| Compound | Space group | Method | Magnetic moment per atom [Bohr magnetons per atom] | observed |
|---|---|---|---|---|
| hexagonal In3 La1 | P6_3/mmc, No. 194 | DFT-PBE | 0.0 | - |
| tetragonal N2 Na1 Sb1 | I4_1/amd, No. 141 | DFT (r2SCAN) | 0.0 | - |
| Heusler Ru2FeSn | - | DFT-PBE | 1.0 | saturation moment per atom = 0.825 μB (Heusler, 77 K, in a field of 7 kOe) |
| Mn3O5(OH) | Pmn21 | r²SCAN+U | 1.0 | - |
| rhombohedral Cd1 In4 Mn1 S8 | R3m, No. 160 | r²SCAN+rVV10 | 0.0 | - |
| BeAlAsTe | P3m1 | r²SCAN+rVV10 | 0.0 | - |
| trigonal Cu1 Lu1 S2 | P3m1, No. 156 | r²SCANh | 0.0 | - |
| tetragonal Ag1 F20 Li3 Te4 | I-4, No. 82 | r²SCAN+D4 | 0.0 | - |
| RbMn2CuSb2 | P4/nmm | DFT (r2SCAN) | 0.0 | - |
| orthorhombic Ag2 Cs1 F6 | Aea2, No. 41 | DFT (r2SCAN) | 0.0 | - |
| cubic Cl6 Cs2 K1 La1 | Fm-3m, No. 225 | r²SCAN0 | 0.0 | - |
| monoclinic Co2 O7 Sr4 | C2/m, No. 12 | r²SCAN+U | 0.0 | - |